DFT results

r2SCAN on HSE06 geometries run on monoclinic gallium sesquioxide, Mg-In pair (MgGa–InGa), charge 0, spin 1/2, on the Ga site with 6 O at a mean 2.00 Å and the Ga site with 6 O at a mean 2.00 Å, about C1 symmetry, nucleus: Ga with 6 O at 1.93 to 2.09 Å, 2.09 Å from the atom with the most spin (remark: the isotropic part lacks core polarization; in a test radical the isotropic part was over 25% off the all-electron value) finished: isotropic hyperfine parameter a(⁶⁹Ga) = -42.1 MHz, Ga-69 dipolar hyperfine constant A_dip (A∥ = A_iso + 2A_dip) = 0.52 MHz
PBEsol on HSE06 geometries run on wurtzite gallium mononitride in P6_3mc, Rh incorporated on the Ga sublattice (RhGa), charge -1, spin 3/2, about C3v symmetry, nucleus: Ga with 4 N at 1.93 to 1.95 Å, 6.38 Å from the atom with the most spin, mean of 6 alike (remark: the isotropic part lacks core polarization) finished: isotropic hyperfine parameter a(⁶⁹Ga) = 4.03 MHz, Ga-69 dipolar hyperfine constant A_dip (A∥ = A_iso + 2A_dip) = 0.21 MHz
PBEsol on HSE06 geometries run on zinc-blende gallium monoarsenide, vacancy-Ga pair (VAs–GaAs), charge +2, spin 1/2, about Cs symmetry, nucleus: Ga with 1 Ga at 2.45 Å and 3 As at 2.47 to 2.50 Å, 2.45 Å from the atom with the most spin (remark: probably depends on the cell's size; the isotropic part lacks core polarization) finished: isotropic hyperfine parameter a(⁶⁹Ga) = -27.8 MHz, Ga-69 dipolar hyperfine constant A_dip (A∥ = A_iso + 2A_dip) = 0.41 MHz
HSE06 run on zinc-blende GaP in F-43m, Pt on Ga's site, charge -2, spin 1/2, about Cs symmetry, nucleus: Ga with 4 P at 2.32 to 2.38 Å, 3.72 Å from the atom with the most spin, mean of 3 alike (remark: the isotropic part lacks core polarization) finished: isotropic hyperfine parameter a(⁶⁹Ga) = 117 MHz, Ga-69 dipolar hyperfine constant A_dip (A∥ = A_iso + 2A_dip) = 5.37 MHz